Si/Ce co-substituted Pca2₁ Hf0.5Zr0.5O2 (Si on 6.25% of cation sites, Ce on 6.25% of cation sites), zero external stress, one Hf14Zr14Si2Ce2O64 SQS supercell, one domain, index 1 for the long axis and 3 for the polar axis, pointing along P relative to fluorite / r2SCAN+rVV10 / clamped-ion piezoelectric constant e33: 0.54 C/m² / internal-strain part of the piezoelectric constant e33: -2.75 C/m² / clamped-ion elastic constant C33: 438 GPa
gaseous SiCl3(NEtMe), name: trichloro(ethylmethylamino)silane / G0W0@ωB97X-D3(BJ)//ωB97X-D3(BJ) / binding energy of occupied level 1 (counted from the highest, with levels of like energy grouped): 9.4 eV / binding energy of occupied level 2 (counted from the highest, with levels of like energy grouped): 11.6 eV / binding energy of occupied level 3 (counted from the highest, with levels of like energy grouped): 12.0 eV / binding energy of occupied level 4 (counted from the highest, with levels of like energy grouped): 12.3 eV / binding energy of occupied level 5 (counted from the highest, with levels of like energy grouped): 12.7 eV / binding energy of occupied level 6 (counted from the highest, with levels of like energy grouped): 12.8 eV
the reaction Ni(iPr-amd)2(g) + AlI3(g) + 1/2 H2(g) → NiAl(s) + 2 CH3CH(CH3)NC(CH3)NC(CH3)CH3(g) + 3 HI(g), iPr-amd: N,N'-diisopropylacetamidinate / ωB97M-V with measured sublimation enthalpies and rev-vdW-DF2's formation energy of the solid (remark: this method missed its lab check) / reaction enthalpy at 298 K: 2.06 eV
6-atom Mg cluster on the bare m-HfO2(-111) surface, lowest-lying isomer found, unreacted with the support / rev-vdW-DF2 (remark: the same calculation in r2SCAN+rVV10 missed its lab check; a larger cell may hold a lower, longer shape; rests on an intact structure that is metastable against reacting with the surface; a cluster changed between flat and heaped in this method) / binding energy per atom against isolated adatoms (positive if bound): 0.17 eV / energy to detach one atom as an isolated adatom: -0.12 eV